According to HSE06, CHf3N3Nb [Amm2] (-0.5% (001) biaxial strain) has a calculated band gap of 0.00 eV.